Formula  Space group  System  Method  Remark  Result
two-atom system of uncharged F and Rh in free space  -  lowest electronic state found, head-on collision, by centre-of-mass energy  scalar-relativistic ωB97M-V  not checked against measurements  minimum approach distance at an energy of 1000 eV 0.4648 Å; minimum approach distance at an energy of 3000 eV 0.3035 Å
freestanding monolayer h-BN with Cr substituted at the N site  -  -  rev-vdW-DF2  -  stable charge state at midgap Fermi level 0.00 e
gas-phase ion-pair dissociation e⁻ + SeHF → SeF⁺ + H⁻ + e⁻  -  -  B2GP-PLYP-D3(BJ)//ωB97X-D3(BJ)  not checked against measurements  0 K thermochemical threshold energy 12.20 eV
a free-standing (-201) film of 6 cation layers cut from β (C2/m) Ga2O3  -  indexed on a 12.2 × 3.0 × 5.8 Å cell, 2×1 cell, with 4 HF taken up on each face per 45 Å² cell  LDA on r2SCAN+rVV10 geometries  not checked against measurements; sensitive to the arrangement of H  unsigned vacuum potential jump ΔV$_{vac}$ between opposite faces 0.00 eV
TiSi$_{2}$ (010)  Fddd, #70  outer planes as cut: Si/Ti/Si/Si at depths of 0.0/0.7/1.4/2.1 Å, axes: 4.8 × 8.3 × 8.5 Å  optB88-vdW//rev-vdW-DF2  not checked against measurements; in this method the crystal is unstable against its neighbouring phases  surface energy per unit area 1.89 J m-2
orthorhombic (Pca2_1) Hf$_{0.5}$Zr$_{0.5}$O$_{2}$(001) ferroelectric capacitor with Mo(110) electrodes at zero bias  -  8 cation planes thick, ordered alloy, bcc Mo strained to fit the film, abrupt single-domain model, polarization counted from cubic fluorite, with Nb in place of all the outermost cations and 1/2 O added for each outermost cation at its top interface, polarized toward the top interface  LDA on r2SCAN+rVV10 geometries  the same calculation in HSE06 missed its lab check  electron Schottky barrier height with polarization pointing away from the interface 1.37 eV; electron barrier height for polarization directed toward the interface 1.35 eV; depth of the valence-band maximum below the electrode Fermi level (P away from the interface) 2.62 eV; hole injection barrier at the electrode to which the polarization points 2.64 eV
non-crystalline SiO$_{2}$ carrying 4.1 OH per nm² of surface  -  C atom (in a molecule with no bond to the surface; bonded to 3 H and C; one of 2 alike) of intact adsorbed Hf(MeCp)2Me(OMe), coverage 0.69 per nm²  PBEsol ΔSCF on r2SCAN+rVV10 geometries  its lab check passed, but had no case like this; one small patch, and a learned potential made the glass; the surface is metastable, as it has a lower form  carbon 1s ionisation energy referred to the adsorbate-free surface's vacuum level after calibration against a single measured line 290.39 eV
diamond cubic Si  Fd$\bar{3}$m, #227  fluorine–vacancy complex (F$_{\mathrm{i}}$–V$_{\mathrm{Si}}$), charge 0, spin 1/2, about Cs symmetry, nucleus: Si with 4 Si at 2.34 to 2.37 Å, 6.06 Å from the atom with the most spin, mean of 2 alike  DD-PBE0 on HSE06 geometries  -  local spin population from Voronoi analysis 0.017 electrons
InGaZnO$_{4}$  P2/m, #10  boron interstitial defect (B$_{\mathrm{i}}$), with its cations ordered, in the lowest form on its migration path  DFT-PBEsol  a rival form or path lies close; not checked against measurements  min eig(P$_{ij}$), elastic dipole tensor, q = +3, E$_{F}$ − E$_{VBM}$ = 0 (positive for expansion) 6.4 eV; middle eigenvalue of the elastic dipole tensor, charge state +3, E$_{F}$ at the valence band maximum (positive for lattice expansion) 13.0 eV; maximum principal elastic dipole, charge +3, E$_{F}$ − E$_{VBM}$ = 0 (positive for expansion) 33.1 eV
a 6-layer stack of MoS2 in AbA BcB CaC AbA BcB CaC stacking  -  sites lettered from the bottom, anions in capitals  HSE06 on r2SCAN+rVV10 geometries  not checked against measurements  energy of the valence band top at the Gamma point measured from the vacuum level above -5.837 eV; VBM weight on layer 1 from the bottom 0.00 %; VBM weight on layer 2 from the bottom 2 %; VBM weight on layer 3 from the bottom 12 %; VBM weight on layer 4 from the bottom 32 %; VBM weight on layer 5 from the bottom 40 %
free-standing (100) slab of antipolar orthorhombic (Pbca) ZrO$_{2}$ with 6 cation layers  -  indexed on a 10.1 × 5.3 × 5.1 Å cell, with 1 NH3 taken up on each face per 27 Å² cell  one-shot HSE06 on r2SCAN+rVV10 orbitals and geometries  not checked against measurements; sensitive to the arrangement of H  ionisation energy minus that of the adsorbate-free film (taken from the bulk valence band edge, mean of both sides) -2.00 eV
gaseous SeCl(NMe2)⁺  -  doublet, cation of: chloro(dimethylamido)selenium  ωB97X-D3(BJ)  -  distance between Se and Cl 2.093 Å; distance between Se and N 1.774 Å; chlorine–selenium–nitrogen angle 101 degrees
the reaction CH2F2* → CHF2* + H* on Ir(211)  -  -  harmonic transition-state theory on optB88-vdW//rev-vdW-DF2  the same calculation in rev-vdW-DF2 missed its lab check on barriers  log10(k$_{f}$/s⁻¹) at 200 °C 8.0; log10(k$_{f}$/s⁻¹) at 300 °C 8.7; log10(k$_{f}$/s⁻¹) at 400 °C 9.1; lg(k$_{rev}$/s⁻¹) at 300 °C, site-normalised, unit coverages 1.9; log10 of the reactive sticking coefficient at 300 °C -3.5
hydrogenated a-Si containing 10 atomic percent hydrogen (represented by H$_{12}$Si$_{108}$)  -  reaction Si-H + H2O → Si-OH + H2 of one molecule with one Si-H bond, at one 1.5 Å bond picked for a low product, with the attacked Si bonded to 1 H and 3 Si, and the leaving H to 1 Si, before the molecule comes  r2SCAN+rVV10  a learned potential made the glass  attacked-Si Bader charge 0.71 e; leaving H Bader charge -0.63 e
bond scission in adsorbed C$_{2}$H$_{6}$ to give 2 CH$_{3}$* on Ni(111)  -  -  rev-vdW-DF2  -  C···C distance in the TS, breaking bond 1.95 Å; magnitude of the TS imaginary frequency with the slab atoms held fixed 553 cm⁻¹; total net Bader charge of the adsorbed species in the TS geometry -0.11 e; ΔE$_{ZPE}$‡ for the forward reaction -0.16 eV
the gas-phase reaction Al(CH3)3 + Si(O)(OSiH3)2 → Al(OSi(CH3)(OSiH3)2)(CH3)2  -  second reactant: a molecular model of a silanone, which is an Si=O; surface modeled: silica  ωB97X-D3(BJ)  the new group bends back onto the metal, which a surface may not allow  q$_{Hirshfeld}$(Al) in the product 0.55 e; Hirshfeld partial charge on Si at the reaction center of the product 0.55 e
TiN (100), bare  -  reaction MoO2Cl2 → MoO2Cl* + Cl* at a full inhibitor layer of butyltrihydroxysilane (bound by Si(nBu)(OH)3 → SiC4H11O3* + ½ H2; 5.6 per nm²), less one molecule per cell,, 1.78 nm² cell  optB88-vdW//r2SCAN+rVV10  not checked against measurements  reaction energy from the separated reactants to the adsorbed products -0.49 eV
gaseous SiFBrI⁺  -  singlet, cation of: bromofluoroiodosilyl radical  ωB97X-D3(BJ)  -  distance between Si and F 1.550 Å; distance between Si and Br 2.095 Å; distance between Si and I 2.289 Å; bromine–silicon–fluorine angle 116 degrees; bromine–silicon–iodine angle 126 degrees; fluorine–silicon–iodine angle 118 degrees
Pbcn Hf$_{0.5}$Zr$_{0.5}$O$_{2}$ (101) slab in vacuum (8 cation layers)  -  indexed on a 4.9 × 5.7 × 5.2 Å cell, Hf and Zr in alternate planes, bare  r2SCAN on r2SCAN+rVV10 geometries  not checked against measurements  bulk energy difference ΔE, parent phase minus monoclinic (P21/c) phase 107.4 meV per cation
exchange reaction AlCl₃(g) + BH₃(g) → AlHCl₂(g) + BH₂Cl(g)  -  -  collision-limit rate theory on PW6B95-D3(BJ)//ωB97X-D3(BJ)  not checked against measurements; no saddle was found, and the real rate may be far lower  upper limit to log₁₀ k at 100 °C (high-pressure limit, k in cm³ molecule⁻¹ s⁻¹) -14.3; upper limit to log₁₀ k at 200 °C (high-pressure limit, k in cm³ molecule⁻¹ s⁻¹) -13.0; upper limit to log₁₀ k at 300 °C (high-pressure limit, k in cm³ molecule⁻¹ s⁻¹) -12.1; upper limit to log₁₀ k at 400 °C (high-pressure limit, k in cm³ molecule⁻¹ s⁻¹) -11.5
a-InGaZnO (In:Ga:Zn = 2:1:2)  -  Zn atom (bonded to 5 O at 1.94 to 2.47 Å), defect-free, quenched sample 1  LAK on r2SCAN geometries  such values missed their lab check; a learned potential made the glass  ⁶⁷Zn C_Q 44.6 MHz
TaC  Fm$\bar{3}$m, #225  nitrogen interstitial defect (N$_{\mathrm{i}}$), most stable site, N next to 1 C  DFT-r2SCAN  -  shortest nitrogen-carbon distance 1.34 Å; distance from N to the nearest ideal C lattice site 1.01 Å
a-InGaZnO (In:Ga:Zn = 2:1:3)  -  defect-free, quenched sample 1  HSE06 ΔSCF on r2SCAN geometries  such values missed their lab check; a learned potential made the glass  mean O 1s − In 3d core-level binding energy difference minus that of crystalline In$_{2}$O$_{3}$ 0.02 eV; shift in mean XPS binding energy difference (O 1s − Ga 2p), referenced to crystalline β-phase Ga$_{2}$O$_{3}$ -0.41 eV; mean O 1s − Zn 2p core-level binding energy difference minus that of crystalline ZnO -0.37 eV
reactant complex of the gas-phase protolysis Rh(C2H4)2Cp + HCl → Rh(C2H4)2Cl + CpH  -  singlet  ωB97X-D3(BJ)  -  separation of the hydrogen and carbon atoms between which the reaction forms a bond 2.78 Å; hydrogen-carbon bond order from Mayer analysis for the bond that the reaction forms 0.00